DFT-PBEsol predicts that orthorhombic Zn3Cu3Si2 (Pmmm) (P = 8 GPa) (remark: doubtful: the k-mesh, or the interpolation on it, may be too coarse) has a density of states within about 0.2 eV of the Fermi level of 0.287 states/eV per atom.